First-principles data

| compound | symmetry | case | method | remark | result |
|---|---|---|---|---|---|
| Co2Pt2PdNi | P4mm | - | MS1 | doubtful: it includes the strain energy of another functional's geometry | formation energy -0.18 eV/atom |
| L12 TiRh3 | - | - | mBEEF | - | density of states within about 0.4 eV of the Fermi level 0.796 states/eV per atom |
| Hf2Ti3CN4 | I4mm | zirconium-on-hafnium substitution (Zr_Hf) (next to 1 C and 5 N), 25% Zr | rSCAN | - | density of states within about 0.4 eV of the Fermi level 0.359 states/eV per atom |
| La4YAu5 | P4/mmm | (101) surface, 14.4 Å film | WC | doubtful: it includes the strain energy of another functional's geometry | surface energy 1.31 J/m2 |
| LaHfAu2Ga2 | Amm2 | neutral vacant gold site (Va_Au), 24-atom cell | r2SCAN | doubtful: the average over energy may be far from the value at the Fermi level itself, and can even change the other way | density of states within about 0.4 eV of the Fermi level 0.614 states/eV per atom |
| Ba2Sr6Ca (100) | C2/m | 12.5 Å film | HSE06 | doubtful: it includes the strain energy of another functional's geometry | surface energy 0.39 J/m2 |
| Ge13Si3 | R3m | bismuth-on-germanium substitution (Bi_Ge) (site 9 of 13), 1 in 39 | BEEF-vdW | doubtful: it includes the strain energy of another functional's geometry | substitution energy 1.26 eV |
| Pt2CoPdNi4Si4 | I4mm | - | HSE06 | - | volume 12.1 Å³/atom |
| Cd2ZnSSe2 | Pm | neutral vacant cadmium site (Va_Cd) (site 1 of 4), 48-atom cell, from the pure elements | AM05 | doubtful: it includes the strain energy of another functional's geometry | formation energy 3.31 eV |
| Co2AuTe4 | I41/amd | nickel-on-cobalt substitution (Ni_Co), 1 in 8 | PBEsol | - | lattice constant a 7.650 Å; lattice constant c 10.80 Å; mean distance from the doped site to its 6 nearest neighbours 2.568 Å; change in volume per atom 0.486 % |
| HfZrTi2Ge2 | Fmm2 | - | PBEsol | - | density of states within about 0.4 eV of the Fermi level 0.884 states/eV per atom; energy of mixing from HfTiGe and ZrTiGe in the I4/mmm structure 0.539 meV/atom |
| YSc2Cu | Cmcm | - | PBEsol | without LO-TO splitting | highest zone-center phonon 246 cm-1 |